Computed values

Mn2PdPtNi4 intermetallic (Pmm2, #25) by r²SCAN -> electronic density of states near the Fermi level (within about 0.2 eV) 0.531 states/eV per atom, spin polarization ratio near the Fermi energy -25.76 %, largest local magnetic moment (spin contribution) 3.844 μB
NiAgAsCl (R3m, #160), +1.5% equibiaxial strain in (0001) by r²SCAN -> electronic density of states near the Fermi level (within about 0.2 eV) 0.700 states/eV per atom, average vF 2.633 10⁵ m/s
Cu2MnSn intermetallic (Cmcm, #63), -2.25% equibiaxial strain in (100) by optB88-vdW -> electronic density of states near the Fermi level (within about 0.2 eV) 0.509 states/eV per atom, spin polarization ratio near the Fermi energy -28.66 %, largest local magnetic moment (spin contribution) 3.349 μB; vs experiment: unstrained Cu2MnSn (Heusler, Fm-3m): ordered moment = 4.1 μB (for Mn)
Pb2ZrNbO6 (P4/mmm) by SCAN -> electronic density of states near the Fermi level (within about 0.2 eV) 0.387 states/eV per atom
SrPtAs (P63/mmc), -3.6% uniaxial strain along [1-100] by PBE -> electronic density of states near the Fermi level (within about 0.2 eV) 0.602 states/eV per atom, strain energy 10.26 meV/atom, stress along the uniaxial loading direction (positive for tension) -3.717 GPa
Fe2AgCo intermetallic (Cmmm, #65) by PBEsol -> electronic density of states near the Fermi level (within about 0.2 eV) 0.576 states/eV per atom, spin polarization ratio near the Fermi energy -45.38 %, largest local magnetic moment (spin contribution) 2.725 μB
Mn6InSb (manganese indium antimonide) (P-6m2, #187), moments aligned ferromagnetically by PBE -> electronic density of states near the Fermi level (within about 0.2 eV) 0.898 states/eV per atom, spin polarization ratio near the Fermi energy -1.37 %, largest local magnetic moment (spin contribution) 1.768 μB
Sr (Im-3m, #229) by TPSS -> electronic density of states near the Fermi level (within about 0.2 eV) 1.332 states/eV per atom, bulk resistivity × MFP, directional mean 31.23 10⁻¹⁶ Ω m²